First-principles data

DFT (r2SCAN) predicts that Co₃Si₂ in No. 166 has a density of states within about 0.2 eV of the Fermi level of 0.609 states/eV per atom, a spin polarisation near the Fermi level of -57.48 % and a largest spin moment on one atom of 0.610 μB.

r2SCAN+SOC gives RhPt2Sn in P4/mmm (-1.2% uniaxial strain along [110]) a density of states within about 0.2 eV of the Fermi level of 0.593 states/eV per atom, a mean Fermi velocity of 3.051 10⁵ m/s, an energy relative to the unstrained cell of 1.979 meV/atom and a uniaxial stress, positive in tension of -3.528 GPa.

DFT (r2SCAN) gives RhNi₂Zn₃ in No. 123 a density of states within about 0.2 eV of the Fermi level of 0.341 states/eV per atom, a Drude plasma energy (mean over directions) of 4.808 eV, a Drude plasma energy (in the basal plane) of 5.060 eV, a Drude plasma energy (along c) of 4.261 eV, a resistivity times mean free path, ρλ (mean over directions) of 13.06 10⁻¹⁶ Ω m² and a resistivity times mean free path, ρλ (in the basal plane) of 10.98 10⁻¹⁶ Ω m².

rSCAN predicts that SrPdP in No. 187 has a density of states within about 0.2 eV of the Fermi level of 0.441 states/eV per atom and a mean Fermi velocity of 6.104 10⁵ m/s.

DFT (LDA) predicts that In₂Ga₂NAs₃ in No. 160 has a density of states within about 0.2 eV of the Fermi level of 0.141 states/eV per atom.

DFT (r2SCAN) predicts that TaFe₄Pd in No. 216 has a density of states within about 0.2 eV of the Fermi level of 0.515 states/eV per atom, a spin polarisation near the Fermi level of -20.96 % and a largest spin moment on one atom of 2.589 μB.

LDA (VWN) gives Zr₃VIn₂C₂ in No. 156 a density of states within about 0.2 eV of the Fermi level of 0.407 states/eV per atom.

DFT-PBEsol predicts that auricupride (AuCu₃) has a density of states within about 0.2 eV of the Fermi level of 0.262 states/eV per atom and a mean Fermi velocity of 8.518 10⁵ m/s.

BLYP gives YAl in No. 221 a density of states within about 0.2 eV of the Fermi level of 0.418 states/eV per atom, a mean Fermi velocity of 5.299 10⁵ m/s, a Drude plasma energy (mean over directions) of 3.751 eV and a resistivity times mean free path, ρλ (mean over directions) of 21.35 10⁻¹⁶ Ω m².

rSCAN gives AuCu in No. 221 a density of states within about 0.2 eV of the Fermi level of 0.275 states/eV per atom and a mean Fermi velocity of 13.04 10⁵ m/s.

optB88-vdW gives L12 TaRh₃ in No. 221 a density of states within about 0.2 eV of the Fermi level of 0.564 states/eV per atom and a mean Fermi velocity of 5.137 10⁵ m/s.

AM05 gives CaScAu₂Ga₂ in No. 164 a density of states within about 0.2 eV of the Fermi level of 0.413 states/eV per atom.

DFT-PBEsol predicts that LaPdNi₄ in No. 65 has a density of states within about 0.2 eV of the Fermi level of 1.119 states/eV per atom, a spin polarisation near the Fermi level of -25.37 %, a shear modulus (Hill average) of 64.18 GPa, a Young's modulus (Hill average) of 168.8 GPa, a largest spin moment on one atom of 0.308 μB and a Poisson's ratio (Hill average) of 0.315.

DFT (r2SCAN) gives GeB in Iba2 a density of states within about 0.2 eV of the Fermi level of 0.119 states/eV per atom.

DFT-PBEsol gives TiSe in No. 187 a density of states within about 0.2 eV of the Fermi level of 0.212 states/eV per atom and a mean Fermi velocity of 2.310 10⁵ m/s.

mBEEF predicts that CaLa₂Cu in No. 123 has a density of states within about 0.2 eV of the Fermi level of 0.879 states/eV per atom.